Simulation summary

Formula  Symmetry  System  Method  Remark  Result
HfSiO4  I41/amd  N on O's site next to P on Si's site  DFT (r2SCAN)  -  lowest obtained energy ΔE_min at 3.3 Å defect spacing and charge 0, measured from the closest-pair configuration 0.82 eV; lowest obtained energy ΔE_min at 3.53 Å defect spacing and charge 0, measured from the closest-pair configuration 0.86 eV; lowest obtained energy ΔE_min at 3.99 Å defect spacing and charge 0, measured from the closest-pair configuration 0.75 eV; lowest obtained energy ΔE_min at 4.34 Å defect spacing and charge 0, measured from the closest-pair configuration 0.86 eV
Ba2ZnSi2O7  C2/c  F on O's site, site 8f at 0.11 0.13 0.13, in the growth that favours it most  r2SCAN with HSE06 band edges  -  charge-state +1 formation energy (E_F at the VB maximum) -2.42 eV; charge-state -1 formation energy (E_F at the VB maximum) 7.48 eV
K2CdO2  Pbcn  Vac_O  r2SCAN with HSE06 band edges  further charges may be stable  emission FWHM at 300 K for hole capture in charge state 0 0.47 eV
YAlGe  Cmcm  (010) surface, ending in Y over Ge  DFT (r2SCAN)  -  outward relaxation of surface Y atoms relative to the slab center -0.24 Å
Cs2KCoF6  Immm  (001) facet, outermost layer KCoF4, subsurface F, from the bulk band edges  r2SCAN+U  -  electron affinity χ 4.6 eV
Ba3Si4P6  P21/m  S_P, Wyckoff position 4f (0.29, 0.0, 0.18)  hybrid DFT (HSE06)  -  (+/0) defect level above the top of the valence band 1.08 eV; donor ionization energy (+/0) 0.00 eV
fergusonite TbTaO4  -  Tb_Ta  r2SCAN with HSE06 band edges  further charges may be stable  unpaired electron count excluding 4f shells at charge 0 0.00; unpaired electron count excluding 4f shells at charge -1 1; unpaired electron count excluding 4f shells at charge -2 0.00
AgCd2InS4  I-42m  Tm_Cd, growth conditions giving the lowest defect formation energy  r2SCAN+rVV10 with HSE06 band edges  -  charge-state +1 formation energy (E_F at the VB maximum) 0.15 eV; charge-state 0 formation energy (E_F at the VB maximum) 1.89 eV